Simulation summary

compound	space group	functional	remark	formation energy per atom [eV atom⁻¹]
Al2Se2Te	I41md	GGA-PBEsol	-	-0.69
PtCdAg2	P-6m2	SOGGA	-	-0.01
SrBaSeTe	R3m	PBEsol+D3(BJ)	doubtful: it includes the strain energy of another functional's geometry	-1.88
ScRhIr2	P4/mmm	MS-B86bl	-	-0.57
In3N2P	P31m	vdW-DF-cx	doubtful: it includes the strain energy of another functional's geometry	-0.04
Al4PBiSb2	P-4m2	r²SCAN	-	-0.26
CoGe4	Ccce	GGA-PBEsol	-	-0.09
AlGaSnI6	R3	SCAN+rVV10	-	-0.79
AuAg2In	I4/mmm	GGA-PBEsol	-	-0.12
Na2InYIBr5	P1	LDA	doubtful: it includes the strain energy of another functional's geometry	-1.68
BeCd3S2Se2	R3m	HSE	-	-0.76
Ga4SbPBi2	I-4	GGA-PBEsol	-	-0.07
MgLuAlO4	Imma	OFR2	doubtful: it includes the strain energy of another functional's geometry	-3.06
ScCuOS	P4/nmm	r²SCAN	-	-2.11
In2Ga2SSe3	Pm	LDA	-	-0.55
Pd2PtAl3	P4/mmm	r²SCAN	-	-0.93
CaIn2Te4	I4/m	r²SCAN	-	-0.79
Hf3Cu	P4/mmm	optPBE-vdW	-	-0.09
Ag2RhO2F	P-3m1	r2SCAN+D3(BJ)	-	-0.78
Ti2Ru3Bi2	R3m	r²SCAN	-	-0.28
Rh2PtNiAl4	R-3m	LDA	doubtful: it includes the strain energy of another functional's geometry	-0.93
Li3ScBi2	P-3m1	r²SCAN	-	-0.70
AgSbSe	C2/m	PET-OMat-S (machine-learned potential)	-	-0.06
Pt3SiGe	Cmcm	HSE	-	-0.68